Computed values

Calculations on the reaction [C11H19O2]* + Ru(EtCp)2 → EtCp* + [C11H19O2]Ru(EtCp) (Ru(EtCp)2 = bis(ethylcyclopentadienyl)ruthenium) at a full inhibitor layer of 2,2,6,6-tetramethyl-3,5-heptanedione (enol) (bound by Hthd + NH2* → C11H19O2* + NH3; 1.7 per nm²) on a-Si₃N₄ with an areal density of 4.3 per nm² for NH₂ and 4.3 per nm² for NH (1.16 nm² cell, gas at 10 Pa) with transition-state theory on optB88-vdW//r2SCAN+rVV10 (remark: not checked against measurements; from a constrained structure, not a true saddle; its edge-sharing tetrahedra may be unusually reactive; one patch of a glass that a learned potential made; the final products' energy is unknown; the slab has a lower form; with estimated vibrations) yield a log10 of the site-normalized net reaction rate in s⁻¹ at 150 °C, with competing channels neglected of -113.6, a log10 of the site-normalized net reaction rate in s⁻¹ at 250 °C, with competing channels neglected of -92.2 and a log10 of the site-normalized net reaction rate in s⁻¹ at 350 °C, with competing channels neglected of -77.6. With transition-state theory on r2SCAN+rVV10, we obtain for the reaction MoCl5 → MoCl4* + Cl* at a full inhibitor layer of phenol (bound by phenol + OH* → C6H5O* + H2O; 3.6 per nm²), less one molecule per cell, on a-Al₂O₃ with an OH site density of 7.2 sites/nm² (1.11 nm² cell, gas at 10 Pa) (remark: not checked against measurements; from a constrained structure, not a true saddle; one patch of a glass that a learned potential made; the product can fall back, so it assumes a further step that takes 1 s; the slab has a lower form; with estimated vibrations) a log10 of the site-normalized net reaction rate in s⁻¹ at 250 °C, with competing channels neglected of -11.1, a log10 of the site-normalized net reaction rate in s⁻¹ at 400 °C, with competing channels neglected of -11.7 and a log10 of the site-normalized net reaction rate in s⁻¹ at 550 °C, with competing channels neglected of -12.1. Calculations on the reaction Ru(chd)(CO)3 → Ru(chd)(CO)2* + CO (Ru(chd)(CO)3 = tricarbonyl(1,3-cyclohexadiene)ruthenium) on a-HfO₂ with an OH site density of 6.7 sites/nm² (1.19 nm² cell, gas at 10 Pa) with transition-state theory on ωB97M-V//r2SCAN+rVV10 (remark: r2SCAN+rVV10 missed its lab check on sticking probabilities; one patch of a glass that a learned potential made) yield a log10 of the site-normalized net reaction rate in s⁻¹ at 150 °C, with competing channels neglected of -6.7, a log10 of the site-normalized net reaction rate in s⁻¹ at 250 °C, with competing channels neglected of -5.7, a log10 of the site-normalized net reaction rate in s⁻¹ at 350 °C, with competing channels neglected of -4.9 and a log10 of the site-normalized net reaction rate in s⁻¹ at 450 °C, with competing channels neglected of -4.4. With transition-state theory on r2SCAN+rVV10, we obtain for the reaction O-H* + Ru(chd)(CO)3 → O-Ru(CO)3(chd·H)* (Ru(chd)(CO)3 = tricarbonyl(1,3-cyclohexadiene)ruthenium) at a full inhibitor layer of (dimethylamino)trimethylsilane (bound by SiMe3(NMe2) + H* → SiC3H9* + C2H7N; 2.8 per nm²), less one molecule per cell, on a-SiO₂ with an OH site density of 4.1 sites/nm² (1.45 nm² cell, gas at 10 Pa) (remark: not checked against measurements; one patch of a glass that a learned potential made; the product can fall back, so it assumes a further step that takes 1 s; the slab has a lower form; with estimated vibrations) a log10 of the site-normalized net reaction rate in s⁻¹ at 150 °C, with competing channels neglected of -15.9, a log10 of the site-normalized net reaction rate in s⁻¹ at 250 °C, with competing channels neglected of -15.4 and a log10 of the site-normalized net reaction rate in s⁻¹ at 350 °C, with competing channels neglected of -15.4.